First-principles data

Formula; Space group; System; Theory; Remark; Result
Ag2TeS; Cmc21; (110) surface, 4.1 Å film; DFT (r2SCAN); doubtful: it includes the strain energy of another functional's geometry; surface energy 0.23 J/m²
cubic Al2La6NO; Fm-3m; Si_{Al} defect, sublattice concentration 1/8; DFT (PBEsol); -; density of states within about 0.4 eV of the Fermi level 0.578 states/eV per atom
tetragonal NbTiSc2Ge2; P-4m2; (001) slab, film thickness 22.0 Å; hybrid DFT (HSE06); -; computed band gap 0.00 eV
tetragonal CoRu3Ca2B4; P-4m2; N_{B} defect (next to 4 Ru), sublattice concentration 1/16; BEEF-vdW; -; density of states within about 0.4 eV of the Fermi level 0.458 states/eV per atom
tetragonal SnInCu2Pd2; I4mm; -; DFT (PBEsol); -; volume 16.3 Å³ per atom
Sc4BiSe2; P21/m; neutral Bi vacancy, 28-atom cell; HSE03; -; density of states within about 0.4 eV of the Fermi level 0.594 states/eV per atom
triclinic NbTa3Ti4C8; P-1; S_{C} defect (site 4 of 4), sublattice concentration 1/16; r2SCAN+rVV10; doubtful: it includes the strain energy of another functional's geometry; substitution energy 0.66 eV
L10 IrTa; -; Ta_{Ir}^× defect, calculated in a cell of 32 atoms; hybrid DFT (HSE06); -; density of states within about 0.4 eV of the Fermi level 0.512 states/eV per atom